| Compound | Symmetry | Case | Functional | Remark | Result |
|---|---|---|---|---|---|
| rearranged form of bare β-Si3N4(0001) | - | one impact of a neutral 5 eV H atom, incident along the normal, aimed at a point 0.1 Å from the highest Si atom, on a line that passes 0.10 Å from Si 0.6 Å below the top and 1.66 Å from N at the top, slab at 0 K, at the moment of the greatest force on the projectile | r²SCAN | not checked against measurements; one trajectory, not a mean | potential energy referenced to the undisturbed surface and a distant projectile 4.85 eV |
| N-on-O substitutional defect near the amorphous Al2O3/amorphous InGaZn4O7 heterointerface | - | 1.0 Å from interface 1 in a-InGaZn4O7, coordinated by 1 Al, 2 Ga and 1 Zn | HSE06 | one site in one model; a nearby site is lower; a lower state of another sort isn't counted; includes a wider rearrangement of the stack; not converged with the cell's size; an unsure charge correction; this method missed its lab check | effective Hubbard correlation energy U of the defect at charge +4 -0.45 eV |
| HfZrO4 (hafnium zirconium oxide) | Pc, No. 7 | La_{Hf}–W_{Hf} center, polar orthorhombic phase, Hf and Zr in alternate (001) planes, charge -1, spin 1, about C1 symmetry, nucleus: La with 8 O at 2.23 to 2.92 Å, part of the defect, 3.68 Å from the atom with the most spin | r2SCAN on HSE06 geometries | hardly checked against measurements for such a metal; the isotropic part lacks core polarization | isotropic hyperfine constant a_iso of ¹³⁹La 1.23 MHz; axial component T of the ¹³⁹La A-tensor (A∥ = a_iso + 2T) 0.58 MHz |
| gaseous PH2(NiPr2) | - | name: (diisopropylamino)phosphine | binary-encounter-Bethe (BEB) theory on G0W0 levels//ωB97X-D3(BJ) | not checked against measurements | energy of the electron-impact ionisation cross-section maximum 70 eV |
| wurtzite AlN with Ca on 16.7% of the cation sites and Hf on 16.7% of the cation sites | - | (0001) film at 0% biaxial strain, one quasi-random Al32Ca8Hf8N48 cell, lowest unconstrained path found for polarization reversal in 48 formula units | r2SCAN+rVV10 | - | volume per cation at the transition state 24.51 Å³; axial ratio c/a at the transition state 1.578; theoretical band-gap energy (at the transition state) 2.08 eV |
| AlP (aluminum phosphide) | F-43m, No. 216 | stretched along [110], otherwise unconstrained | r²SCAN | - | dilatation at 30% applied strain in tension 2.9 % |
| bare rutile TiO2(110) | - | ordered monolayer of the carboxylic acid C13H26O2 (R-COOH → RCOO* + H*, R = dodecyl, H* on a surface anion), 5.23 molecules per nm², 2 per cell | rev-vdW-DF2 | this kind of calculation missed its lab check; sensitive to the slab's thickness; such changes were mostly too negative; not every molecule is bonded to the surface; protons moved, so the layer isn't quite the equation's product | ΔΦ (vacuum level shift, no band bending) -1.98 eV |
| antiparallel CaI2 homobilayer with the stacking sequence AbC AcB | - | site order: bottom to top, uppercase = anion | rev-vdW-DF2 | not checked against measurements | potential step ΔV (upper minus lower vacuum) -5.6 mV; interlayer shear mode frequency in the rigid-layer approximation 12.3 cm-1; rigid-layer compressional mode frequency 24.4 cm-1; avg. ESP at upper-layer atoms minus avg. ESP at lower-layer atoms -6.6 mV |